We ran r2SCAN+rVV10 with HSE06 band edges on phosphorene on BiI3 and found that its CBO (phosphorene relative to BiI3) is 0.793 eV. We ran r2SCAN+rVV10 with HSE06 band edges on a PtSeTe/In2Se3-oct van der Waals heterostructure (remark: unreliable, as it has next to no gap) and found that its CBO (PtSeTe relative to In2Se3-oct) is 1.311 eV. We ran r2SCAN+rVV10 with HSE06 band edges on a PdS2/CdI2 van der Waals heterostructure and found that its CBO (PdS2 relative to CdI2) is -0.413 eV. When a WSe2/MoSeS van der Waals heterostructure is calculated with r2SCAN+rVV10 with HSE06 band edges, the CBO (WSe2 relative to MoSeS) is 0.799 eV. We ran r2SCAN+rVV10 with HSE06 band edges on a Mo0.5W0.5Te2/MoSTe van der Waals heterostructure and found that its CBO (Mo0.5W0.5Te2 relative to MoSTe) is -0.341 eV.